Q: What does r²SCAN give for Fe4Si in I4/m?
A: The in-plane strain for the best match to the InP(001) substrate without symmetry breaking is 7.7 %, the smallest commensurate supercell area on InP(001) with strain ≤ 2% is 140 Å², the lattice mismatch strain with InP(001) for the best simple match that retains symmetry is 7.7 % and the in-plane strain for the best simple epitaxial match to (001)-oriented InP is 7.7 %.

Task: estimate the r²SCAN result for half-Heusler VFeSb.
Answer: in-plane strain for the best match to the InP(001) substrate without symmetry breaking 0.9 %, smallest commensurate supercell area on InP(001) with strain ≤ 2% 17 Å², lattice mismatch strain with InP(001) for the best simple match that retains symmetry 0.86 % and in-plane strain for the best simple epitaxial match to (001)-oriented InP 0.9 %